Simulation summary

DFT (PBE) run on AlGaPAs [C2] (remark: doubtful: it includes the strain energy of another functional's geometry) finished: energy relative to the P-4m2 order = 0.269 meV/atom
Stillinger-Weber (force field) run on Cd2SeS [R3m] finished: energy relative to the P-4m2 order = 1.663 meV/atom
r2SCAN+D3(BJ) run on ordered GaP0.5As0.5 [Ima2, no. 46] (remark: doubtful: it includes the strain energy of another functional's geometry) finished: energy relative to the P-4m2 order = 0.743 meV/atom
Stillinger-Weber (force field) run on CdZnS2 [R3m] finished: energy relative to the P-4m2 order = 6.842 meV/atom